First-principles data

RbSrRhF6 [P312] was studied in HISS, where its lowest zone-center optical phonon frequency (negative if imaginary) equals -53.81 cm-1.
Within r²SCAN, V2MoO8 [Cmm2] (uniaxially strained by -1.5% along [010]) is found to have a lowest zone-center optical phonon frequency (negative if imaginary) of -171.1 cm-1, a one-third of the trace of the high-frequency dielectric tensor of 5.512 and a direction-averaged n(0) of 2.348.
CdZn3O4 [P-4m2] was studied in BLYP, where its lowest zone-center optical phonon frequency (negative if imaginary) equals 73.03 cm-1.
Within r²SCAN, MgLi2SiTe4 [I-42m] (uniaxially strained by -1% along [100]) is found to have a lowest zone-center optical phonon frequency (negative if imaginary) of 50.65 cm-1, a one-third of the trace of the high-frequency dielectric tensor of 5.610 and a direction-averaged n(0) of 2.369.
Within r²SCAN, Ta3Cr [P4/mmm] is found to have a lowest zone-center optical phonon frequency (negative if imaginary) of 89.71 cm-1.
Within GGA-PBEsol, Cu6SnTeSe4S4 [Imm2] is found to have a lowest zone-center optical phonon frequency (negative if imaginary) of -32.75 cm-1.
Within rVV10, NbSnS2Se2 [P-6m2] is found to have a lowest zone-center optical phonon frequency (negative if imaginary) of 15.74 cm-1.
Within r²SCAN, Ga4NP2As [I-42m] (+3.6% shear deformation between [110] and [001]) is found to have a lowest zone-center optical phonon frequency (negative if imaginary) of 108.1 cm-1.
Within EAM (force field), TiNi2 [Fd-3m] (uniaxially strained by -0.8% along [001]) is found to have a lowest zone-center optical phonon frequency (negative if imaginary) of 81.23 cm-1.
ZnNi2AuN [P4/mmm] was studied in HSE, where its lowest zone-center optical phonon frequency (negative if imaginary) equals 51.20 cm-1.
Within HSE06+D3, CaAl2S4 [R-3m] is found to have a lowest zone-center optical phonon frequency (negative if imaginary) of 54.92 cm-1.
Within GGA-PBEsol, La2Ni2GeP [P-6m2] is found to have a lowest zone-center optical phonon frequency (negative if imaginary) of 83.97 cm-1, a ρab (phonon-limited, 300 K) of 38.81 μΩ cm, a phonon-limited resistivity along the c axis at 300 K of 419.4 μΩ cm, an e-ph coupling constant of 0.422 and an electron mean free path (EMFP) at 300 K of 5.174 nm.